Compound; Symmetry; System; Functional; Remark; Result; expt.
rhombohedral Ag4Cu3; R3m; neutral Cu vacancy (site 1 of 3), 28-atom supercell, Ag-rich conditions; GGA-PBEsol; doubtful: the reference from which the result counts may be unsound; defect formation enthalpy ΔHf 1.08 eV; -
Ga6NP2As3; C2; neutral As vacancy (site 3 of 3), 36-atom cell; r2SCAN meta-GGA; -; "mean outward relaxation of the nearest neighbours around the defect -0.149 Å; largest displacement of a host atom 0.303 Å"; -
Ga3N2P; Cmc21; (110) surface, 10.2 Å film; GGA-PBEsol; -; VBM depth below vacuum 5.78 eV; -
Cu2NiIn; Cmcm; -; r2SCAN meta-GGA; -; V/N 13.4 Å^3/atom; -
CrCo7; Fm-3m; neutral Co vacancy (next to 12 Co), 32-atom cell; r2SCAN meta-GGA; -; "D(E) averaged from about 0.4 eV below to about 0.4 eV above EF 0.962 states/eV per atom; DOS spin polarization near EF -10.59 %; M_tot per cell 54.23 μB; maximum local spin moment 2.250 μB"; -
Hf4Zr3C7; R3m; neutral Hf vacancy (site 2 of 4), 42-atom cell, from the pure elements; GGA-PBEsol; -; defect formation enthalpy ΔHf 9.80 eV; -
Ta2GaC MAX phase; P63/mmc; O substituting for C, 1 in 8; GGA-PBEsol; -; D(E) averaged from about 0.4 eV below to about 0.4 eV above EF 0.383 states/eV per atom; -
monoclinic Co3Ni2AgAl15; Cm; -; MACE-MPA-0 (machine-learned potential); -; "vt (polycrystal) 2.987 km/s; elastic-constant Debye temperature TD 408.8 K"; -
bridgmanite (MgSiO3); -; Se-for-O substitution (4-fold site), 1 of 24 replaced; DD-PBE0; -; "calculated largest spacing between adjacent energy levels near the Fermi level 6.801 eV; calculated HOMO-LUMO energy gap ΔEHL 6.801 eV"; undoped MgSiO3 (enstatite, Pbca): band gap 8.8 eV (300 K, normal-incidence specular reflectance)
tetragonal TiPd2; I4/mmm; Na-for-Ti substitution, 1 of 9 replaced; GGA-PBEsol; -; D(E) averaged from about 0.4 eV below to about 0.4 eV above EF 0.667 states/eV per atom; -
β-Nb2C; P-31m; Rh-for-Nb substitution, 1 of 18 replaced; HSE06 hybrid DFT; -; substitutional energy 1.03 eV; -
Zr2NbBi; P4/mmm; -; HSE03; -; "D(E) averaged from about 0.2 eV below to about 0.2 eV above EF 0.502 states/eV per atom; average band velocity magnitude at EF 4.963 10⁵ m/s"; -
monoclinic VSn3S3Se5; Pm; -; rVV10; -; "lattice parameter along the a axis 5.980 Å; unit cell dimension b 3.787 Å; lattice parameter c 13.25 Å; crystal density 4.976 g/cc; average nearest-neighbour interatomic distance 2.590 Å; β (conventional cell) 92.36 deg"; -
Cr2ZrS4; -; (001)-oriented film, ~11 Å thick, indexed on the ordered crystal's axes; HSE06 hybrid DFT; -; calculated bandgap energy 0.00 eV; -
scheelite-type LuVO4; -; Pt-for-vanadium substitution, 1 of 4 replaced; GGA-PBEsol; -; "M_tot per cell 1 μB; maximum local spin moment 0.316 μB"; -
Sr2IrZn; R3m; La substituting for Sr (site 1 of 2), 1 in 14; r2SCAN meta-GGA; -; "lattice parameter along the a axis 4.346 Å; lattice parameter c 23.91 Å; average distance from the dopant site to its 6 nearest neighbors 3.036 Å; relative change in mean atomic volume -0.405 %"; -
monoclinic VTaO4; P2/c; neutral Ta interstitial, 24-atom cell, chemical potentials of the pure elements; MS-B86bl; doubtful: it includes the strain energy of another functional's geometry; defect formation enthalpy ΔHf 1.94 eV; -
(11-20) rhombohedral KO3Br surface; R3m; 11.9 Å thin film; HSE06@PBE; -; calculated lowest direct band-gap energy E_dir 5.478 eV; -
cubic RhZnSn; F-43m; -; GGA-PBEsol; -; D(E) averaged from about 0.4 eV below to about 0.4 eV above EF 0.458 states/eV per atom; -
triclinic Ba8AuN2; P-1; P-for-N substitution, 1 of 6 replaced; TM; doubtful: it includes the strain energy of another functional's geometry; substitutional energy -0.59 eV; -
ZrW6B7; P-1; close pair; PET-OMAD-S (machine-learned potential); -; defect–defect interaction energy (negative if attractive) 0.089 eV; -
monoclinic Ta6Nb2CN3; P2/m; neutral Ta vacancy (site 3 of 3), 24 atoms/cell; GGA-PBEsol; -; D(E) averaged from about 0.4 eV below to about 0.4 eV above EF 0.430 states/eV per atom; -
LiAlH4; I41/a; (001) surface, 13.0 Å film; rev-vdW-DF2; doubtful: it includes the strain energy of another functional's geometry; surface energy γ 0.25 J/m²; -
tetragonal La2Pd2PAsO2; P4mm; -; PBEsol+DMFT; -; "highest long-lived on-site d-electron moment in the paramagnetic (PM) phase 0.016 μB; largest instantaneous d-electron local moment 0.805 μB"; -
triclinic Sc5SbTe5; P-1; neutral Te vacancy (site 2 of 3), 33-atom cell, chemical potentials of the pure elements; rMS-RPBEl; doubtful: it includes the strain energy of another functional's geometry; defect formation enthalpy ΔHf 3.42 eV; -
cubic Nb3Te; Pm-3n; N-for-Te substitution, 1 of 8 replaced; rev-vdW-DF2; -; D(E) averaged from about 0.4 eV below to about 0.4 eV above EF 0.574 states/eV per atom; -
rock salt GaN; Fm-3m; Ir-for-Ga substitution, 1 of 27 replaced; HSE06 hybrid DFT; -; "calculated largest spacing between adjacent energy levels near the Fermi level 1.591 eV; calculated HOMO-LUMO energy gap ΔEHL 1.591 eV"; undoped GaN (P63mc): band gap 3.39 eV (300 K)
trigonal Fe2Co3Pt; P-3m1; -; GGA-PBEsol; -; "D(E) averaged from about 0.4 eV below to about 0.4 eV above EF 0.951 states/eV per atom; DOS spin polarization near EF -36.06 %; maximum local spin moment 2.697 μB"; -
Cr4Ga; I4/m; V substituting for Cr, 12.5% V; r2SCAN meta-GGA; -; "lattice parameter along the a axis 6.422 Å; lattice parameter c 2.908 Å; average distance from the dopant site to its 14 nearest neighbors 2.669 Å; relative change in mean atomic volume 1.680 %"; -
Ba2Pt4Ga3Sb; C222; -; r2SCAN+rVV10; -; D(E) averaged from about 0.4 eV below to about 0.4 eV above EF 0.390 states/eV per atom; -
CdInPSe; -; (11-20)-oriented film, ca. 8 Å thick, in the ordered crystal's own setting, outermost P sites occupied by Sb; HISS; -; CBM depth below vacuum 3.50 eV; -
Au2Ga5; -; (001) film, about 10 Å thick (on the ordered crystal's own axes); GGA-PBEsol; -; "lattice parameter along the a axis 6.886 Å; unit cell dimension b 8.151 Å; average nearest-neighbour interatomic distance 2.564 Å; separation of the outermost nuclei along the surface normal 8.065 Å"; -